DFT results

## aqueous [Si(C2H4NO2)(OH)4]⁻, trigonal bipyramidal, singlet, ligand bound by 1 amine N; ligand, in any protonation state: glycinate
B3LYP-D4/C-PCM with no outer waters results
bond length from Si to the ligand's amine N: 2.066 Å
shortest bond length from Si to hydroxide: 1.659 Å
longest bond length from Si to hydroxide: 1.730 Å

## [Si(C2H4NO2)(OH)5]²⁻ in aqueous solution, octahedral, singlet, ligand bound by 1 amine N; ligand, in any protonation state: glycinate
B3LYP-D4/C-PCM with no outer waters results
bond length from Si to the ligand's amine N: 2.154 Å
shortest bond length from Si to hydroxide: 1.765 Å
longest bond length from Si to hydroxide: 1.782 Å